Simulation summary

| Compound | Theory | Remark | Valence offset (film less substrate) [eV] | Conduction offset (film less substrate) [eV] |
|---|---|---|---|---|
| R-3m calcium cyanamide (01-12)/Pn-3m SiC2N4(110) | r2SCAN+rVV10 with HSE06 band edges | - | 0.990 | 0.281 |
| I-42d CuAlS2(101) on Pmc21 AlInN2(100) [wurtzite (11-20)] | r2SCAN+rVV10 with HSE06 band edges | - | -0.0205 | 0.600 |
| F-43m indium arsenide (110)/F-43m silicon carbide (110) | r2SCAN+rVV10 with HSE06 band edges | - | 1.07 | -0.858 |
| P-3m1 calcium magnesium nitride (0001)/P-3m1 SrMg2N2(0001) | r2SCAN+rVV10 with HSE06 band edges | - | 0.0727 | 0.434 |
| Pm-3m scandium fluoride (110)/Fm-3m lithium fluoride (100), lattice match 2 | r2SCAN+rVV10 with HSE06 band edges | - | 0.342 | -2.71 |
| Fm-3m LiH(100) on Fm-3m KI(110) | r2SCAN+rVV10 with HSE06 band edges | - | 0.926 | 0.178 |
| Fm-3m calcium sulfide (100)/P21/c barium orthotitanate (001) | r2SCAN+rVV10 with HSE06 band edges | - | 1.38 | -0.985 |
| P-3m1 MgBr2(0001) on P63/mmc LaSeF(0001) | r2SCAN+rVV10 with HSE06 band edges | - | -3.27 | -0.260 |
| I41/a calcium molybdate (001)/C2/c gadolinium niobate (010) | r2SCAN+rVV10 with HSE06 band edges | 4f levels left out | -0.430 | -0.798 |
| Fm-3m sodium fluoride (100)/I41/a calcium molybdate (001) | r2SCAN+rVV10 with HSE06 band edges | - | -1.46 | 2.56 |
| R-3c alumina(0001)/Fm-3m thorium dioxide (111) | r2SCAN+rVV10 with HSE06 band edges | - | 0.731 | 2.90 |
| P3221 CaIr2P2(10-10)/Pmn21 silver thiophosphate (100) | r2SCAN+rVV10 with HSE06 band edges | - | 1.62 | -0.00221 |